DFT results

layered perovskite RuSr2O4, at 10 GPa
functional: AM05
calculated band gap: 0.00 eV

InB3N2P2 (space group Pmm2, #25), biaxially strained by -3% in the (010) plane
functional: r2SCAN+rVV10
volume: 13.3 Å³/atom

SnPb4SeTe4 (space group I4/mmm)
functional: DFT-PBEsol
remark: doubtful: the gap is so narrow that the bands may be inverted
hole mass (harmonic mean over directions): 0.084 m_e

Sn2Au4Ba2SeS5Te2 (space group P1, #1)
functional: HLE16
remark: doubtful
electron effective mass: 0.92 m_e

ZnHg2SSe2 (space group Cmc21, #36)
functional: DFT (r2SCAN)
density: 7.025 g/cm³
mean distance to the nearest neighbour: 2.460 Å
lattice constant a: 12.60 Å
lattice constant b: 7.237 Å
lattice constant c: 6.807 Å
mean distance from the Hg site to its 4 nearest neighbours: 2.652 Å

CrNb3 (space group P63/mmc, #194)
functional: SevenNet-l3i5 (machine-learned potential)
formation energy: 0.22 eV/atom

ZnRu9Fe2 (space group P4/mmm, #123)
functional: DFT-PBEsol
formation energy: 0.17 eV/atom

CrNb3C2N2 (space group P3m1, #156)
functional: PET-OMat-S (machine-learned potential)
elastic constant C44: 55.01 GPa
Poisson's ratio (Hill average): 0.327
longitudinal speed of sound in a polycrystal: 7.174 km/s
transverse speed of sound in a polycrystal: 3.637 km/s
elastic Debye temperature: 553.6 K